Calculated properties

Compound & Case & Method & Remark & Result \\
\hline
the aqueous cleavage of the Si-Si bond of SiF3-SiH2CH3 (a cluster model of carbon-doped silicon) by water & 3 further explicit waters, in pure water, an alternative to the lowest path found, associative path & PBE0-D3(BJ)/SMD//B3LYP-D4 & this method missed its lab check; a structure keeps a stray imaginary mode & Gibbs energy barrier at 25 °C (largest rise from the reactants or any minimum reached first) 128.0 kJ/mol \\
Si–C bond cleavage by aqueous HF2⁻ in the low-k organosilicate cluster model Si(OH)3-CH3 & no additional explicit H2O molecules, 1 mol/L etchant, associative route & ωB97M-V/C-PCM//B3LYP-D4 & this method missed its lab check; B3LYP-D4 and ωB97M-V disagree, so the saddle may be misplaced; with so few waters the barrier may be far off & Gibbs energy barrier at 25 °C (largest rise from the reactants or any minimum reached first) 146.0 kJ/mol; log10 of the Eyring rate per bond in s⁻¹ (25 °C, 1 mol/L of etchant) -12.8 \\
Si–Si oxidation reaction between the HO2⁻ anion and the SiH(SiH3)2–SiH3 molecular cluster model of silicon in water & 4 additional explicit water molecules, 1 M etchant, stepwise oxidation, alternative to the lowest pathway found & ωB97M-V/SMD//B3LYP-D4 & this method missed its lab check & Gibbs energy barrier at 25 °C (largest rise from the reactants or any minimum reached first) 57.2 kJ/mol \\
aqueous cleavage of the Si-Si bond of SiF2-Si on an edge of a ten-atom silicon cage capped with H, as on a (100) face (a cluster model of silicon), by OH⁻ with N(CH3)4⁺ & associative route in 1 M pre-associated etchant with 3 extra explicit solvent waters & LC-ωPBE-D3(BJ)/SMD//B3LYP-D4 & this method missed its lab check; rough, as its top isn't a saddle & Gibbs energy barrier at 25 °C (largest rise from the reactants or any minimum reached first) 37.3 kJ/mol; log10 of the Eyring rate per bond in s⁻¹ (25 °C, 1 mol/L of preassociated etchant) 6.3 \\
silicon nitride wet-etch step in which aqueous H3O⁺ breaks the Si-N bond of the model cluster Si(NH2)2(OH)-NHSiH3 by acid hydrolysis & +1 explicit H₂O, etchant 1 mol/L, alternative associative pathway (not the lowest-barrier one found) & r²SCAN-D4/SMD//B3LYP-D4 & this method missed its lab check; with so few waters the barrier may be far off; ωB97M-V's Si-N barriers are far below those from measured etch rates & Gibbs energy barrier at 25 °C (largest rise from the reactants or any minimum reached first) 88.3 kJ/mol \\
aqueous oxidation of the Si-B bond of SiH2(OH)-BH3⁻ (a cluster model of boron-doped silicon) by H2O2 with NH3 & 3 further explicit H2O molecules, [etchant] 1 M, preassociated, alternative path, multistep oxidation pathway & PBE0-D3(BJ)/SMD//B3LYP-D4 & this method missed its lab check & Gibbs energy barrier at 25 °C (largest rise from the reactants or any minimum reached first) 99.7 kJ/mol \\
aqueous oxidation of the Si-Si bond of SiF-Si at a corner of a ten-atom cage cut from silicon and capped with H, as on a (111) face (a cluster model of silicon) by H2O2 with F⁻ & +3 explicit H2O, [preassociated etchant] = 1 M, stepwise oxidation & r²SCAN-D4/SMD//B3LYP-D4 & this method missed its lab check & Gibbs energy barrier at 25 °C (largest rise from the reactants or any minimum reached first) 60.8 kJ/mol; log10 of the Eyring rate per bond in s⁻¹ (25 °C, 1 mol/L of preassociated etchant) 2.1 \\
Si-O cleavage in Si(CF3)(OH)2-OSiH3, a model cluster for a low-k film or a monolayer of silane, by HF(aq) accompanied by H3O⁺ & associative route in 1 M pre-associated etchant with 3 extra explicit solvent waters & r²SCAN-D4/SMD//B3LYP-D4 & this method missed its lab check & Gibbs energy barrier at 25 °C (largest rise from the reactants or any minimum reached first) 37.6 kJ/mol; log10 of the Eyring rate per bond in s⁻¹ (25 °C, 1 mol/L of preassociated etchant) 6.2 \\
the aqueous oxidation of the Si-P bond of SiH2(OH)-PH2 (a cluster model of phosphorus-doped silicon) by peracetic acid with HF & 3 further explicit waters, etchant at 1 mol/L, its parts already together, an alternative to the lowest path found, multistep oxidation & ωB97M-V/C-PCM//B3LYP-D4 & this method missed its lab check; the vibrations don't confirm a saddle & Gibbs energy barrier at 25 °C (largest rise from the reactants or any minimum reached first) 87.7 kJ/mol \\
the aqueous cleavage of the Si-Ge bond of Si(GeH3)(OH)2-GeH3 (a cluster model of SiGe) by HF2⁻ & 6 further explicit waters, etchant at 1 mol/L, associative path & ωB97M-V/C-PCM//B3LYP-D4 & this method missed its lab check; ωB97M-V's barriers for Ge and SiGe are far above those from measured etch rates & Gibbs energy barrier at 25 °C (largest rise from the reactants or any minimum reached first) 45.2 kJ/mol; log10 of the Eyring rate per bond in s⁻¹ (25 °C, 1 mol/L of etchant) 4.9 \\
aq. H2O2 oxidation of Si(OH)3-Ge(GeH3)3 (Si-Ge bond, SiGe cluster model) & 3 additional explicit water molecules, 1 M etchant, stepwise oxidation, alternative to the lowest pathway found & LC-ωPBE-D3(BJ)/SMD//B3LYP-D4 & this method missed its lab check; ωB97M-V's barriers for Ge and SiGe are far above those from measured etch rates & Gibbs energy barrier at 25 °C (largest rise from the reactants or any minimum reached first) 128.3 kJ/mol \\
aqueous-phase scission of the silicon–germanium bond in SiH2(GeH3)-GeH3 (a molecular model for SiGe) by HF & no further explicit waters, etchant at 1 mol/L, direct path with no adduct & DLPNO-CCSD(T)/CBS//B3LYP-D4 plus ωB97M-V/SMD solvation & this method missed its lab check; ωB97M-V's barriers for Ge and SiGe are far above those from measured etch rates & Gibbs energy barrier at 25 °C (largest rise from the reactants or any minimum reached first) 202.6 kJ/mol; log10 of the Eyring rate per bond in s⁻¹ (25 °C, 1 mol/L of etchant) -22.7 \\
aqueous-phase scission of the indium–antimony bond in InCl2(H2O)-SbH2 (a molecular model for InSb) by HF & 1 M etchant, 3 extra explicit solvent waters, competing path to the lowest found, bond from metal to incoming group forms first & r²SCAN-D4/SMD//B3LYP-D4 & this method missed its lab check; the vibrations don't confirm a saddle; the metal has fewer neighbors than in many solids, so may react far more easily than its film; the metal may hold too few waters; ωB97M-V's barriers on metals are below measured ones & Gibbs energy barrier at 25 °C (largest rise from the reactants or any minimum reached first) 96.1 kJ/mol \\
aqueous cleavage of the Zn-O bond of Zn(OH)(H2O)2-OZn(OH)(H2O)2 (a cluster model of an oxide of In, Ga, Zn or Sn, such as IGZO or ITO) by two HF & pathway with the new ligand coordinating to the metal first, 3 additional explicit waters, preformed etchant complex at 1 mol/L & r²SCAN-D4/SMD//B3LYP-D4 & this method missed its lab check; the metal has fewer neighbors than in many solids, so may react far more easily than its film; the metal may hold too few waters; ωB97M-V's barriers on metals are below measured ones; forms with a further bridge, which can be much lower, were left out & Gibbs energy barrier at 25 °C (largest rise from the reactants or any minimum reached first) 37.6 kJ/mol; log10 of the Eyring rate per bond in s⁻¹ (25 °C, 1 mol/L of preassociated etchant) 6.2 \\
Si-Si bond of the silicon native-oxide cluster model SiH(OSiH3)(SiH3)-SiH3 undergoing oxidation by H2O2 plus HF in aqueous solution & +3 explicit H2O, [preassociated etchant] = 1 M, stepwise oxidation & ωB97M-V/C-PCM//B3LYP-D4 & this method missed its lab check & Gibbs energy barrier at 25 °C (largest rise from the reactants or any minimum reached first) 116.4 kJ/mol; log10 of the Eyring rate per bond in s⁻¹ (25 °C, 1 mol/L of preassociated etchant) -7.6 \\
the aqueous cleavage of the Ge-Ge bond of GeH2-Ge on an edge of a ten-atom cage cut from germanium and capped with H, as on a (100) face (a cluster model of germanium) by HF2⁻ & 3 further explicit waters, etchant at 1 mol/L, direct path with no adduct & r²SCAN-D4/SMD//B3LYP-D4 & this method missed its lab check; rough, as its top isn't a saddle; ωB97M-V's barriers for Ge and SiGe are far above those from measured etch rates & Gibbs energy barrier at 25 °C (largest rise from the reactants or any minimum reached first) 138.5 kJ/mol; log10 of the Eyring rate per bond in s⁻¹ (25 °C, 1 mol/L of etchant) -11.5 \\
the aqueous oxidation of the Si-H bond of SiH(SiH3)(OH)-H (a cluster model of silicon) by H2O2 & 3 further explicit waters, etchant at 1 mol/L, multistep oxidation & ωB97M-V/C-PCM//B3LYP-D4 & this method missed its lab check & Gibbs energy barrier at 25 °C (largest rise from the reactants or any minimum reached first) 129.2 kJ/mol; log10 of the Eyring rate per bond in s⁻¹ (25 °C, 1 mol/L of etchant) -9.8 \\
water attack on cluster-modeled HfO2 (Hf(OH)3-OHf(OH)3) with Hf-O bond rupture in aqueous solution & no further explicit waters, etchant at 1 mol/L, hydrolysis & PBE0-D3(BJ)/SMD//B3LYP-D4 & this method missed its lab check; the metal has fewer neighbors than in many solids, so may react far more easily than its film; the metal may hold too few waters; ωB97M-V's barriers on metals are below measured ones; forms with a further bridge, which can be much lower, were left out & Gibbs energy barrier at 25 °C (largest rise from the reactants or any minimum reached first) 46.9 kJ/mol; log10 of the Eyring rate per bond in s⁻¹ (25 °C, in pure water) 4.6 \\
aqueous-phase Ge-O bond scission by H3PO4 in the SiGe oxide model cluster Ge(OH)3-OSiH3 & no added explicit waters, c(etchant) = 1 mol dm⁻³, alternative associative mechanism, the lowest path found being another & r²SCAN-D4/SMD//B3LYP-D4 & this method missed its lab check & Gibbs energy barrier at 25 °C (largest rise from the reactants or any minimum reached first) 39.3 kJ/mol \\
Si-Si scission by HF(aq) (Si model cluster: Si(OH)3-SiH2F) & 1 M etchant, 3 more waters treated explicitly, associative channel, distinct from the lowest-lying path found & LC-ωPBE-D3(BJ)/SMD//B3LYP-D4 & this method missed its lab check & Gibbs energy barrier at 25 °C (largest rise from the reactants or any minimum reached first) 94.6 kJ/mol \\
the aqueous cleavage of the Ge-Ge bond of Ge(OH)3-GeH3 (a cluster model of germanium) by water (helped by H3PO4) & 3 further explicit waters, etchant at 1 mol/L, an alternative to the lowest path found, associative path & ωB97M-V/SMD//B3LYP-D4 & this method missed its lab check; ωB97M-V's barriers for Ge and SiGe are far above those from measured etch rates & Gibbs energy barrier at 25 °C (largest rise from the reactants or any minimum reached first) 170.4 kJ/mol \\
aqueous-phase scission of the silicon–oxygen bond in Si(OH)2F-OSi(OH)3 (a molecular model for SiO2) by H3PO4 & 6 extra explicit H2O, [etchant] = 1 M, associative pathway & r²SCAN-D4/SMD//B3LYP-D4 & this method missed its lab check & Gibbs energy barrier at 25 °C (largest rise from the reactants or any minimum reached first) 55.4 kJ/mol; log10 of the Eyring rate per bond in s⁻¹ (25 °C, 1 mol/L of etchant) 3.1 \\
Si–C bond cleavage by aqueous NH2O⁻ in the low-k organosilicate cluster model Si(OH)2F-CH3 & 1 M etchant, 3 more waters treated explicitly, associative channel, distinct from the lowest-lying path found & r²SCAN-D4/SMD//B3LYP-D4 & this method missed its lab check & Gibbs energy barrier at 25 °C (largest rise from the reactants or any minimum reached first) 140.1 kJ/mol \\
the aqueous oxidation of the Si-H bond of SiH(OH)2-H by peracetic acid & 3 further explicit waters, etchant at 1 mol/L, multistep oxidation & PBE0-D3(BJ)/SMD//B3LYP-D4 & this method missed its lab check & Gibbs energy barrier at 25 °C (largest rise from the reactants or any minimum reached first) 78.5 kJ/mol; log10 of the Eyring rate per bond in s⁻¹ (25 °C, 1 mol/L of etchant) -1.0 \\
Si-O bond breaking by acid hydrolysis (H3O⁺, aqueous) in the Si(OSiH3)(OH)2-OH cluster model of SiO2 & 3 extra explicit H2O, [etchant] = 1 M, associative pathway & ωB97M-V/SMD//B3LYP-D4 & this method missed its lab check; probably too high, as the hydronium must stay beside the bond & Gibbs energy barrier at 25 °C (largest rise from the reactants or any minimum reached first) 71.4 kJ/mol; log10 of the Eyring rate per bond in s⁻¹ (25 °C, 1 mol/L of etchant) 0.3; log10 of the second-order Eyring rate constant per bond in L mol⁻¹ s⁻¹ (25 °C, dilute limit) 0.3 \\
GeF3-NHGe(OH)3 + HF2⁻ reaction in water (Ge–N cleavage, cluster model of an oxidized Ge nitride surface) & 3 extra explicit H2O, [etchant] = 1 M, associative pathway & ωB97M-V/C-PCM//B3LYP-D4 & this method missed its lab check & Gibbs energy barrier at 25 °C (largest rise from the reactants or any minimum reached first) 40.0 kJ/mol; log10 of the Eyring rate per bond in s⁻¹ (25 °C, 1 mol/L of etchant) 5.8 \\
Si–O bond cleavage in Si(OH)3-OAl(OH)2(H2O) (aluminum silicate cluster model) by HF in aqueous solution & 3 extra explicit H2O, [etchant] = 1 M, associative pathway & ωB97M-V/C-PCM//B3LYP-D4 & this method missed its lab check; the metal has fewer neighbors than in many solids, so may react far more easily than its film; the metal may hold too few waters; forms with a further bridge, which can be much lower, were left out & Gibbs energy barrier at 25 °C (largest rise from the reactants or any minimum reached first) 52.6 kJ/mol; log10 of the Eyring rate per bond in s⁻¹ (25 °C, 1 mol/L of etchant) 3.6 \\
the aqueous cleavage of the Hf-N bond of HfF3-NH2 (a cluster model of the oxidised surface of a nitride of Hf) by HF & 3 further explicit waters, etchant at 1 mol/L, a path on which the metal first binds the new group & ωB97M-V/C-PCM//B3LYP-D4 & this method missed its lab check; the metal has fewer neighbors than in many solids, so may react far more easily than its film; the metal may hold too few waters; ωB97M-V's barriers on metals are below measured ones & Gibbs energy barrier at 25 °C (largest rise from the reactants or any minimum reached first) 43.7 kJ/mol; log10 of the Eyring rate per bond in s⁻¹ (25 °C, 1 mol/L of etchant) 5.1 \\
the aqueous cleavage of the Si-Ge bond of Si(OH)3-GeH3 (a cluster model of SiGe) by water (helped by H3PO4) & 3 further explicit waters, etchant at 1 mol/L, associative path & PBE0-D3(BJ)/SMD//B3LYP-D4 & this method missed its lab check; ωB97M-V's barriers for Ge and SiGe are far above those from measured etch rates & Gibbs energy barrier at 25 °C (largest rise from the reactants or any minimum reached first) 84.9 kJ/mol; log10 of the Eyring rate per bond in s⁻¹ (25 °C, 1 mol/L of etchant) -2.1 \\
the aqueous cleavage of the Si-Si bond of SiF-Si at a corner of a ten-atom cage cut from silicon and capped with H, as on a (111) face (a cluster model of silicon) by OH⁻ with N(CH3)4⁺ & 3 further explicit waters, etchant at 1 mol/L, its parts already together, associative path & PBE0-D3(BJ)/SMD//B3LYP-D4 & this method missed its lab check & Gibbs energy barrier at 25 °C (largest rise from the reactants or any minimum reached first) 44.3 kJ/mol; log10 of the Eyring rate per bond in s⁻¹ (25 °C, 1 mol/L of preassociated etchant) 5.0 \\
the aqueous oxidation of the Si-Si bond of SiH2(SiH3)-SiH3 (a cluster model of silicon) by H2O2 & 2 further explicit waters, etchant at 1 mol/L, an alternative to the lowest path found, multistep oxidation & PBE0-D3(BJ)/SMD//B3LYP-D4 & this method missed its lab check; a structure keeps a stray imaginary mode & Gibbs energy barrier at 25 °C (largest rise from the reactants or any minimum reached first) 122.2 kJ/mol \\
the aqueous cleavage of the B-O bond of BF2-OSi(OH)3 (a cluster model of borosilicate glass) by F⁻ with NH4⁺ & 3 further explicit waters, etchant at 1 mol/L, its parts already together, associative path & LC-ωPBE-D3(BJ)/SMD//B3LYP-D4 & this method missed its lab check & Gibbs energy barrier at 25 °C (largest rise from the reactants or any minimum reached first, even off the path) 107.0 kJ/mol; log10 of the Eyring rate per bond in s⁻¹ (25 °C, 1 mol/L of preassociated etchant) -6.0 \\